DFT results

According to RPBE ΔSCF on r²SCAN+rVV10 geometries, a surface Ru atom (bonded to H, 6 Al and 4 Ru, and to Ge of the adsorbate; 0.1 Å above the adsorbate-free surface's top heavy atom; one of 2 alike) beside reacted GeH4 (split into GeH2 (on Ru) and 2 × H (on Ru)) on bare RuAl(110) (coverage 1.00 per nm²) (remark: its lab check passed, but had no case like this; other products may be lower) has a core-level Ru 3d5/2 binding-energy shift (relative to the substrate's own line) of 0.21 eV.